{"compound": "aluminum nitride", "system": "complex formed by a Zn-for-Al substitution and an Al vacancy defect (Zn(Al)–Vac(Al)), charge 0, spin 1, about Cs symmetry, nucleus: N with 2 Al at 1.85 Å and 1 Zn at 1.98 Å, 3.51 Å from the atom with the most spin", "method": "HSE06", "remark": "the ground state is unsure; may be spin-contaminated", "isotropic ¹⁴N hyperfine coupling a [MHz]": -10.5, "axial ¹⁴N hyperfine coupling b (A∥ = a + 2b) [MHz]": -17.6, "quadrupole coupling eQVzz/h of ¹⁴N [MHz]": 6.11, "field-gradient asymmetry η": 0.04, "net spin on the atom (in its Voronoi cell) [electrons]": -0.787, "net s spin on the atom (in its PAW sphere) [electrons]": -0.017}
{"compound": "gallium nitride", "system": "complex formed by an Al-for-Ga substitution and a B-for-Ga substitution (Al(Ga)–B(Ga)), charge +1, spin 1/2, about Cs symmetry, nucleus: N with 4 Ga at 1.95 Å, 2.98 Å from the atom with the most spin, mean of 2 alike", "method": "PBEsol on HSE06 geometries", "isotropic ¹⁴N hyperfine coupling a [MHz]": 2.86, "axial ¹⁴N hyperfine coupling b (A∥ = a + 2b) [MHz]": 2.95, "quadrupole coupling eQVzz/h of ¹⁴N [MHz]": 0.27, "net spin on the atom (in its Voronoi cell) [electrons]": 0.055}